Computed values

Formula  Symmetry  Method  Result
NiCr3O6  R3, no. 146  r²SCAN+U shifted to the HSE06 gap  RI (long-wavelength limit) 2.73; electronic dielectric constant 7.44; RI at 589 nm 2.62; Δn (long-wavelength limit) 0.328; birefringence Δn at 589 nm 0.962; direct absorption edge (α = 1 μm⁻¹) 1.62 eV
SrYSi4N7  P6_3mc, no. 186  r²SCAN shifted to the HSE06 gap  RI (long-wavelength limit) 2.11; electronic dielectric constant 4.45; RI at 589 nm 2.16; Δn (long-wavelength limit) 0.009; birefringence Δn at 589 nm 0.012; V-number 35
Ca3MgS4  P4/mmm, no. 123  r²SCAN shifted to the HSE06 gap  RI (long-wavelength limit) 2.16; electronic dielectric constant 4.66; RI at 589 nm 2.24; Δn (long-wavelength limit) 0.000; birefringence Δn at 589 nm 0.001; V-number 20
Zr2ON2  P1  r²SCAN shifted to the HSE06 gap  RI (long-wavelength limit) 2.56; electronic dielectric constant 6.54; RI at 589 nm 2.68; Δn (long-wavelength limit) 0.031; birefringence Δn at 589 nm 0.039; V-number 16
Ba2SrBi2  Cmc21  r²SCAN shifted to the HSE06 gap + spin-orbit coupling  RI (long-wavelength limit) 3.03; electronic dielectric constant 9.18; RI at 589 nm 3.76; Δn (long-wavelength limit) 0.018; birefringence Δn at 589 nm 0.444; direct absorption edge (α = 1 μm⁻¹) 1.09 eV
Fe8O9  P-1, no. 2  r²SCAN+U shifted to the HSE06 gap  RI (long-wavelength limit) 2.27; electronic dielectric constant 5.14; RI at 589 nm 2.59; Δn (long-wavelength limit) 0.102; birefringence Δn at 589 nm 0.583; direct absorption edge (α = 1 μm⁻¹) 1.93 eV
C18H32Cl2CoN12O4  P-1, no. 2  r²SCAN+rVV10 shifted to the HSE06 gap  RI (long-wavelength limit) 1.59; electronic dielectric constant 2.51; RI at 589 nm 1.60; Δn (long-wavelength limit) 0.030; birefringence Δn at 589 nm 0.032; V-number 60
CsMnH3  P6_3/mmc, no. 194  r²SCAN shifted to the HSE06 gap  RI (long-wavelength limit) 1.92; electronic dielectric constant 3.67; RI at 589 nm 2.05; Δn (long-wavelength limit) 0.230; birefringence Δn at 589 nm 0.303; direct absorption edge (α = 1 μm⁻¹) 2.74 eV